Computed values

PBEsol gives RaAg2SiSe4 (001) (I222, orthorhombic) (slab thickness = 12.5 Å) a CBM depth below vacuum of 3.80 eV. HSE06 predicts that Sn3GeTe4 (Amm2, orthorhombic) has an average DOS within approximately ±0.4 eV of the Fermi level of 0.185 states/eV per atom. PBEsol predicts that Rh2InSn (100) (I4/mmm, tetragonal) (slab thickness = 6.5 Å) has an average DOS within approximately ±0.2 eV of the Fermi level of 0.700 states/eV per atom. PET-OMAD-S (machine-learned potential) predicts that germanium disulfide (GeS2) (Fdd2, orthorhombic) has a heat of formation of -0.35 eV atom⁻¹. When GeS2 (phase not stated) is measured, the formation enthalpy is -125.4 kJ/mol (298 K). HSE06 predicts that a neutral Zn vacancy (next to 8 Hf, 2 Mn and 4 Zn) in Hf6MnZn5 (Immm) (24-atom cell, from the pure elements) (remark: doubtful: it includes the strain energy of another functional's geometry) has a defect formation energy of 1.77 eV. HSE12s predicts that a substitutional Bi impurity at the Te site in a sheet of Ga2S2Te (1 out of 12) has an average DOS within approximately ±0.4 eV of the Fermi level of 0.166 states/eV per atom. HSE06 predicts that a substitutional Ag impurity at the Au site in HfZr2PtAu2Al3 (Amm2, orthorhombic) (dopant: Ag, 12.5%) has an average DOS within approximately ±0.4 eV of the Fermi level of 0.294 states/eV per atom. GAM predicts that a neutral vacancy on the Mo sublattice in Mo2VO6 (P4_2/mnm, tetragonal) (simulation box of 36 atoms) has an average DOS within approximately ±0.4 eV of the Fermi level of 0.396 states/eV per atom, a spin polarisation of the electronic states near the Fermi level of 32.31 %, a total spin magnetic moment of the cell of 4.849 μB and a largest atomic spin magnetic moment of 1.503 μB. rev-vdW-DF2 predicts that Hf2Te (C2/m, monoclinic) has an average DOS within approximately ±0.4 eV of the Fermi level of 0.704 states/eV per atom. r2SCAN predicts that a neutral Ta vacancy (site 2 of 3) in ZrTa3Nb4 (P4/mmm) (32-atom cell, from the pure elements) (remark: doubtful) has a defect formation energy of 2.63 eV. r²SCAN+SOC gives neutral antisite Ga on the Mg sublattice (12-fold site) in Mg4CuGa (C2/c, monoclinic) (24-site supercell, all Δμ = 0 relative to the elemental phases) (remark: doubtful: it includes the strain energy of another functional's geometry) a defect formation energy of -0.15 eV. r2SCAN gives a substitutional Mn impurity at the Co site (next to 8 Al) in Co4Al3Ge (Pmmm, orthorhombic) (1 out of 16) a lattice parameter a of 2.872 Å, a cell parameter along the b axis of 4.024 Å, a unit-cell parameter c of 8.039 Å, a mean dopant-site bond length (CN = 8) of 2.535 Å and a lattice volume change on a per-atom basis of 1.492 %.